Computed values

Calculations on the (110) surface of HfTi2C2N in I4mm (6.6 Å film) with HSE (remark: doubtful: it includes the strain energy of another functional's geometry) yield a surface energy of 1.51 J/m2. With r²SCAN, we obtain for the (010) face of Sr2SnO2S2 in C2/m, monoclinic (5.7 Å thin film) a surface energy of 0.89 J/m2. With HSE, we obtain for the (100) face of BaAg5Zn2 in Immm, orthorhombic (10.4 Å thin film) (remark: doubtful: it includes the strain energy of another functional's geometry) a surface energy of 0.57 J/m2. Calculations on the (110) surface of SrO2 in Immm (9.1 Å film) with r²SCAN yield a surface energy of 0.51 J/m2. Calculations on the (100) surface of GdTe2 in P4/nmm (4.4 Å film) with r²SCAN (remark: doubtful: it includes the strain energy of another functional's geometry) yield a surface energy of 0.38 J/m2. Calculations on the (001) surface of Pd3AgZn in C2/m (7.0 Å film) with GGA-PBEsol yield a surface energy of 1.60 J/m2. Calculations on the (001) face of Ti6C2O in P42/mnm, tetragonal (4.6 Å thin film) with r²SCAN yield a surface energy of 3.20 J/m2. Calculations on the (010) face of V3B4 in Immm, orthorhombic (6.0 Å thin film) with r²SCAN yield a surface energy of 4.15 J/m2. With r2SCAN+SOC, we obtain for the (110) face of Tl2Cu2SnSe4 in Fmm2, orthorhombic (16.0 Å thin film) (remark: doubtful: it includes the strain energy of another functional's geometry) a surface energy of 0.15 J/m2. Calculations on the (100) surface of BaRuP in P4/nmm (8.1 Å film) with r²SCAN yield a surface energy of 1.01 J/m2. Calculations on the (311) face of silver (9.8 Å thin film) with EAM (force field) yield a surface energy of 0.76 J/m2. In experiments on Ag (Fm-3m), the mean surface energy is 1.14 J/m². Calculations on the (100) face of TiAgAl2 in I-4m2, tetragonal (7.8 Å thin film) with MACE-MPA-0 (machine-learned potential) yield a surface energy of 1.49 J/m2. Calculations on the (110) face of CsVCl6 in F-43m, cubic (10.6 Å thin film) with GGA-PBEsol yield a surface energy of 0.04 J/m2. With PET-OMat-S (machine-learned potential), we obtain for the (11-20) face of TlNiGaF6 in P312, trigonal (7.8 Å thin film) a surface energy of 0.46 J/m2. With rigid-ion Morse (force field), we obtain for the (110) face of ordered Sr0.5Ca0.5O in P4/mmm, tetragonal (22.3 Å thin film) a surface energy of 0.61 J/m2. Calculations on the (001) face of Cs4CaF5 in I4/m, tetragonal (4.5 Å thin film) with GGA-PBEsol yield a surface energy of 0.17 J/m2. Calculations on the (010) face of ordered Mg0.5Hg0.5S in Pmc21, orthorhombic (14.0 Å thin film) with GGA-PBEsol yield a surface energy of 0.24 J/m2. Calculations on the (110) face of TaRu2In in P4/mmm, tetragonal (6.7 Å thin film) with r²SCAN yield a surface energy of 2.19 J/m2. Calculations on the (110) face of NbWMo2 in F-43m, cubic (9.0 Å thin film) with HSE (remark: doubtful: it includes the strain energy of another functional's geometry) yield a surface energy of 3.22 J/m2. With GGA-PBEsol, we obtain for the (311) face of platinum (4.7 Å thin film) a surface energy of 2.10 J/m2. In the lab, Pt (Fm-3m) shows a mean surface energy of 2.28 J/m² (solid at melting point). Calculations on the (100) face of PdAuAgIn in I-4m2, tetragonal (8.3 Å thin film) with SevenNet-l3i5 (machine-learned potential) yield a surface energy of 0.84 J/m2. With HSE, we obtain for the (110) surface of Rb4KF5 in I4/m (12.4 Å film) a surface energy of 0.26 J/m2. With r2SCAN+rVV10, we obtain for the (110) face of La3Au2As4 in C2/m, monoclinic (7.9 Å thin film) (remark: doubtful: it includes the strain energy of another functional's geometry) a surface energy of 0.99 J/m2. Calculations on the (11-20) face of InSnSb in R3m, rhombohedral (4.2 Å thin film) with DFT-LDA (remark: doubtful: it includes the strain energy of another functional's geometry) yield a surface energy of 0.49 J/m2.